Computed values

| Formula | Symmetry | Theory | Bulk elastic modulus [GPa] |
|---|---|---|---|
| Ca2PdPt3Ge4 | P-4m2 | r2SCAN | 116 |
| CrPd2Pt | P4/mmm | r2SCAN | 188 |